{"formula": "GaAlBP3", "sg": "P3m1", "case": "+0.75% biaxial strain in the (0001) plane", "xc": "GGA-PBEsol", "energy relative to the unstrained structure [meV atom⁻¹]": 1.201, "mean biaxial stress (tension positive) [GPa]": 1.490}
{"formula": "Ba2 O6 Pt1 Ti1", "sg": "No. 225", "xc": "GGA-PBEsol", "Poisson's ratio from the Hill-averaged bulk and shear moduli": 0.274, "polycrystalline longitudinal sound velocity [km s⁻¹]": 6.200, "transverse wave speed cT in a polycrystalline solid [km s⁻¹]": 3.457, "Debye temperature from elastic constants [K]": 492.1}
{"formula": "ordered Sn₀.₂₅Ge₀.₇₅Te", "sg": "No. 160", "xc": "LDA", "average volume per atom [Å3/atom]": 26.8}
{"formula": "As1 Bi1 O4", "sg": "No. 60", "xc": "GGA-PBEsol", "bulk modulus B [GPa]": 124}
{"formula": "Ca1 Pb1 Sr2 Te4", "sg": "No. 10", "case": "+0.5% strain applied along the [001] axis", "xc": "GW (G0W0 from r²SCAN)", "computed band gap [eV]": 3.00}
{"formula": "rock-salt BaTe", "sg": "Fm-3m", "xc": "GGA-PBEsol", "computed band gap [eV]": 1.41}
{"formula": "Ag1 Ba1 Br1 I5", "sg": "No. 1", "xc": "HSE", "average volume per atom [Å3/atom]": 48.5}
{"formula": "Al1 In1 O8 W2", "sg": "No. 8", "xc": "TM", "average volume per atom [Å3/atom]": 11.0}
{"formula": "Ag1 Al3 Ni1 Pt1", "sg": "No. 99", "xc": "AM05", "formation energy per atom [eV per atom]": -0.54}
{"formula": "Be1 Mn2 O8", "sg": "No. 164", "xc": "rVV10", "average electron effective mass [m0]": 2.59}
{"formula": "Ca1 In1 S1 Se1", "sg": "No. 160", "case": "cell parameters taken from CaYSeS", "xc": "HSE12s", "density of states within about 0.2 eV of the Fermi energy [states/eV per atom]": 0.612, "Fermi velocity averaged over the Fermi surface [10⁵ m/s]": 2.613}
{"formula": "In1 La1 Sn1 Zn1", "sg": "No. 47", "xc": "HSE", "computed band gap [eV]": 0.00}